- Cu₂CoS₃ (space group Pmmn), +1% strain along the [001] axis, no transverse cell relaxation: r2SCAN meta-GGA mean distance to the nearest neighbour 2.154 Å, shortest distance from Cu to its first shell of neighbours 2.239 Å, longest distance from Cu to its first shell of neighbours 2.301 Å
- Zr₂AgNi₃In₂ (space group P-4m2), +3% strain along the [001] axis, no transverse cell relaxation: r2SCAN meta-GGA mean distance to the nearest neighbour 2.760 Å, shortest distance from Ni to its first shell of neighbours 2.718 Å, longest distance from Ni to its first shell of neighbours 3.353 Å
- C2H6Hg (space group P21/c), +3.38% shear strain between [001] and [010]: HSE06+D3 mean distance to the nearest neighbour 1.204 Å, shortest distance from Hg to its first shell of neighbours 2.104 Å, longest distance from Hg to its first shell of neighbours 2.108 Å
- Ir₃Te₄ (space group R-3m), (11-20) plane strained biaxially by +1.6%, remaining dimensions unchanged: r2SCAN meta-GGA mean distance to the nearest neighbour 2.640 Å, shortest distance from Te to its first shell of neighbours 2.673 Å, longest distance from Te to its first shell of neighbours 2.715 Å
- Sc2MnNi3 (space group Cmmm), +1.6% uniaxial strain along [001], other dimensions held: DFT (PBEsol) mean distance to the nearest neighbour 2.572 Å, shortest distance from Ni to its first shell of neighbours 2.531 Å, longest distance from Ni to its first shell of neighbours 3.239 Å
- RbPbRhF₆ (space group F-43m), using the RbBaRhF₆ cell parameters: HSE06 hybrid DFT mean distance to the nearest neighbour 2.185 Å, mean distance from the Pb site to its 12 nearest neighbours 2.950 Å
- TaNbVO₆ (space group Cm), ++− spin pattern: DFT (PBEsol) mean distance to the nearest neighbour 1.891 Å
- MoCo₂Pt (space group I4/mmm), using the MoCo₂Ni cell parameters: DFT (PBEsol) mean distance to the nearest neighbour 2.502 Å, mean distance from the Pt site to its 12 nearest neighbours 2.515 Å